Computed values

Co2N [Pnnm] was studied in r2SCAN+rVV10, where its maximum on-site magnetic moment equals 1.06 μB, its Js equals 0.00 T, its absolute value of the spin polarization at EF equals 0.0 % and its energy of the lowest non-ferromagnetic order relative to the ferromagnetic state equals -11 meV per magnetic atom.
Within DFT (r2SCAN), the cesium silver fluoride CsAgF3 [I4/mcm, no. 140] is found to have a maximum on-site magnetic moment of 0.42 μB, a Js of 0.00 T and an energy of the lowest non-ferromagnetic order relative to the ferromagnetic state of -26 meV per magnetic atom.
Within r2SCAN+rVV10, MnSbClF4 [P-1] is found to have a maximum on-site magnetic moment of 4.10 μB, a Js of 0.00 T and an energy of the lowest non-ferromagnetic order relative to the ferromagnetic state of -28 meV per magnetic atom.
Within HSE06+D3, the potassium titanium fluoride KTiF4 [P4/mmm, no. 123] is found to have a maximum on-site magnetic moment of 0.69 μB, a Js of 0.00 T and an energy of the lowest non-ferromagnetic order relative to the ferromagnetic state of -27 meV per magnetic atom.